First-principles data

binary-encounter-Bethe (BEB) theory on G0W0 levels//ωB97X-D3(BJ) run on gaseous SnMe3(NEt2), name: (diethylamido)trimethyltin (remark: not checked against measurements) finished: electron-impact ionization rate coefficient (Maxwellian electrons, kT = 2 eV) = 9.1e-16 m³/s, electron-impact ionization rate coefficient (Maxwellian electrons, kT = 3 eV) = 6.6e-15 m³/s, electron-impact ionization rate coefficient (Maxwellian electrons, kT = 5 eV) = 4.1e-14 m³/s, electron-impact ionization rate coefficient (Maxwellian electrons, kT = 10 eV) = 2.1e-13 m³/s
binary-encounter-Bethe (BEB) theory on G0W0 levels//ωB97X-D3(BJ) run on gaseous As(NMe2)2, name: bis(dimethylamido)arsenic (remark: not checked against measurements) finished: electron-impact ionization rate coefficient (Maxwellian electrons, kT = 2 eV) = 1.3e-15 m³/s, electron-impact ionization rate coefficient (Maxwellian electrons, kT = 3 eV) = 7.2e-15 m³/s, electron-impact ionization rate coefficient (Maxwellian electrons, kT = 5 eV) = 3.7e-14 m³/s, electron-impact ionization rate coefficient (Maxwellian electrons, kT = 10 eV) = 1.7e-13 m³/s
binary-encounter-Bethe (BEB) theory on G0W0 levels//ωB97X-D3(BJ) run on gaseous CH2Cl2, name: dichloromethane (remark: not checked against measurements) finished: electron-impact ionization rate coefficient (Maxwellian electrons, kT = 2 eV) = 1.6e-16 m³/s, electron-impact ionization rate coefficient (Maxwellian electrons, kT = 3 eV) = 1.6e-15 m³/s, electron-impact ionization rate coefficient (Maxwellian electrons, kT = 5 eV) = 1.2e-14 m³/s, electron-impact ionization rate coefficient (Maxwellian electrons, kT = 10 eV) = 6.4e-14 m³/s
binary-encounter-Bethe (BEB) theory on G0W0 levels//ωB97X-D3(BJ) run on gaseous TaF4(OH), name: tetrafluoro(hydroxo)tantalum (remark: not checked against measurements) finished: electron-impact ionization rate coefficient (Maxwellian electrons, kT = 2 eV) = 3.1e-17 m³/s, electron-impact ionization rate coefficient (Maxwellian electrons, kT = 3 eV) = 5.1e-16 m³/s, electron-impact ionization rate coefficient (Maxwellian electrons, kT = 5 eV) = 5.8e-15 m³/s, electron-impact ionization rate coefficient (Maxwellian electrons, kT = 10 eV) = 4.5e-14 m³/s
binary-encounter-Bethe (BEB) theory on G0W0 levels//ωB97X-D3(BJ) run on gaseous RuCl(NH2), name: amidochlororuthenium (remark: not checked against measurements) finished: electron-impact ionization rate coefficient (Maxwellian electrons, kT = 2 eV) = 4.8e-16 m³/s, electron-impact ionization rate coefficient (Maxwellian electrons, kT = 3 eV) = 3.6e-15 m³/s, electron-impact ionization rate coefficient (Maxwellian electrons, kT = 5 eV) = 2.1e-14 m³/s, electron-impact ionization rate coefficient (Maxwellian electrons, kT = 10 eV) = 9.8e-14 m³/s
binary-encounter-Bethe (BEB) theory on G0W0 levels//ωB97X-D3(BJ) run on gaseous In(CH2Ph)Cl2, name: (benzyl)dichloroindium (remark: not checked against measurements) finished: electron-impact ionization rate coefficient (Maxwellian electrons, kT = 2 eV) = 7.8e-16 m³/s, electron-impact ionization rate coefficient (Maxwellian electrons, kT = 3 eV) = 6.2e-15 m³/s, electron-impact ionization rate coefficient (Maxwellian electrons, kT = 5 eV) = 3.9e-14 m³/s, electron-impact ionization rate coefficient (Maxwellian electrons, kT = 10 eV) = 2e-13 m³/s
binary-encounter-Bethe (BEB) theory on G0W0 levels//ωB97X-D3(BJ) run on gaseous AlH2(NMe2), name: (dimethylamido)dihydridoaluminium (remark: not checked against measurements) finished: electron-impact ionization rate coefficient (Maxwellian electrons, kT = 2 eV) = 3.8e-16 m³/s, electron-impact ionization rate coefficient (Maxwellian electrons, kT = 3 eV) = 2.9e-15 m³/s, electron-impact ionization rate coefficient (Maxwellian electrons, kT = 5 eV) = 1.8e-14 m³/s, electron-impact ionization rate coefficient (Maxwellian electrons, kT = 10 eV) = 9.2e-14 m³/s
binary-encounter-Bethe (BEB) theory on G0W0 levels//ωB97X-D3(BJ) run on gaseous Hf(iPr)Cl3, name: trichloro(isopropyl)hafnium (remark: not checked against measurements) finished: electron-impact ionization rate coefficient (Maxwellian electrons, kT = 2 eV) = 4.4e-16 m³/s, electron-impact ionization rate coefficient (Maxwellian electrons, kT = 3 eV) = 4.2e-15 m³/s, electron-impact ionization rate coefficient (Maxwellian electrons, kT = 5 eV) = 3e-14 m³/s, electron-impact ionization rate coefficient (Maxwellian electrons, kT = 10 eV) = 1.6e-13 m³/s
binary-encounter-Bethe (BEB) theory on G0W0 levels//ωB97X-D3(BJ) run on gaseous CO(OH)2, name: carbonic acid (remark: not checked against measurements) finished: electron-impact ionization rate coefficient (Maxwellian electrons, kT = 2 eV) = 5.1e-17 m³/s, electron-impact ionization rate coefficient (Maxwellian electrons, kT = 3 eV) = 5.9e-16 m³/s, electron-impact ionization rate coefficient (Maxwellian electrons, kT = 5 eV) = 5.2e-15 m³/s, electron-impact ionization rate coefficient (Maxwellian electrons, kT = 10 eV) = 3.4e-14 m³/s
binary-encounter-Bethe (BEB) theory on G0W0 levels//ωB97X-D3(BJ) run on gaseous SbO, name: antimony monoxide (remark: not checked against measurements) finished: electron-impact ionization rate coefficient (Maxwellian electrons, kT = 2 eV) = 3.9e-16 m³/s, electron-impact ionization rate coefficient (Maxwellian electrons, kT = 3 eV) = 2.4e-15 m³/s, electron-impact ionization rate coefficient (Maxwellian electrons, kT = 5 eV) = 1.2e-14 m³/s, electron-impact ionization rate coefficient (Maxwellian electrons, kT = 10 eV) = 5.3e-14 m³/s
binary-encounter-Bethe (BEB) theory on G0W0 levels//ωB97X-D3(BJ) run on gaseous GaCl(NMe3), name: chloro(trimethylamine)gallium (remark: not checked against measurements) finished: electron-impact ionization rate coefficient (Maxwellian electrons, kT = 2 eV) = 7.2e-16 m³/s, electron-impact ionization rate coefficient (Maxwellian electrons, kT = 3 eV) = 5e-15 m³/s, electron-impact ionization rate coefficient (Maxwellian electrons, kT = 5 eV) = 2.9e-14 m³/s, electron-impact ionization rate coefficient (Maxwellian electrons, kT = 10 eV) = 1.4e-13 m³/s
binary-encounter-Bethe (BEB) theory on G0W0 levels//ωB97X-D3(BJ) run on gaseous Mo(CO)2(NO), name: dicarbonyl(nitrosyl)molybdenum (remark: not checked against measurements) finished: electron-impact ionization rate coefficient (Maxwellian electrons, kT = 2 eV) = 1e-15 m³/s, electron-impact ionization rate coefficient (Maxwellian electrons, kT = 3 eV) = 5.6e-15 m³/s, electron-impact ionization rate coefficient (Maxwellian electrons, kT = 5 eV) = 2.7e-14 m³/s, electron-impact ionization rate coefficient (Maxwellian electrons, kT = 10 eV) = 1.2e-13 m³/s
binary-encounter-Bethe (BEB) theory on G0W0 levels//ωB97X-D3(BJ) run on gaseous Co2(CO)8, name: dicobalt octacarbonyl (remark: not checked against measurements) finished: electron-impact ionization rate coefficient (Maxwellian electrons, kT = 2 eV) = 8.2e-16 m³/s, electron-impact ionization rate coefficient (Maxwellian electrons, kT = 3 eV) = 5.3e-15 m³/s, electron-impact ionization rate coefficient (Maxwellian electrons, kT = 5 eV) = 3.2e-14 m³/s, electron-impact ionization rate coefficient (Maxwellian electrons, kT = 10 eV) = 1.7e-13 m³/s
binary-encounter-Bethe (BEB) theory on G0W0 levels//ωB97X-D3(BJ) run on gaseous CuCp2, name: bis(cyclopentadienyl)copper (remark: not checked against measurements) finished: electron-impact ionization rate coefficient (Maxwellian electrons, kT = 2 eV) = 1.4e-15 m³/s, electron-impact ionization rate coefficient (Maxwellian electrons, kT = 3 eV) = 8.4e-15 m³/s, electron-impact ionization rate coefficient (Maxwellian electrons, kT = 5 eV) = 4.4e-14 m³/s, electron-impact ionization rate coefficient (Maxwellian electrons, kT = 10 eV) = 2e-13 m³/s
binary-encounter-Bethe (BEB) theory on G0W0 levels//ωB97X-D3(BJ) run on gaseous Sb(iPr)Cl2, name: dichloro(isopropyl)antimony (remark: not checked against measurements) finished: electron-impact ionization rate coefficient (Maxwellian electrons, kT = 2 eV) = 5.1e-16 m³/s, electron-impact ionization rate coefficient (Maxwellian electrons, kT = 3 eV) = 4.3e-15 m³/s, electron-impact ionization rate coefficient (Maxwellian electrons, kT = 5 eV) = 2.9e-14 m³/s, electron-impact ionization rate coefficient (Maxwellian electrons, kT = 10 eV) = 1.5e-13 m³/s
binary-encounter-Bethe (BEB) theory on G0W0 levels//ωB97X-D3(BJ) run on gaseous InCp3, name: tris(cyclopentadienyl)indium (remark: not checked against measurements) finished: electron-impact ionization rate coefficient (Maxwellian electrons, kT = 2 eV) = 2.2e-15 m³/s, electron-impact ionization rate coefficient (Maxwellian electrons, kT = 3 eV) = 1.3e-14 m³/s, electron-impact ionization rate coefficient (Maxwellian electrons, kT = 5 eV) = 7e-14 m³/s, electron-impact ionization rate coefficient (Maxwellian electrons, kT = 10 eV) = 3.2e-13 m³/s